Calculated properties

| compound | symmetry | system | theory | surface formation energy [J/m²] |
|---|---|---|---|---|
| orthorhombic Fe2MnSn(001) slab | Cmcm | - | r²SCAN | 1.38 |
| FeNiSbAs | P21/m | (10-2) surface | r²SCAN | 0.67 |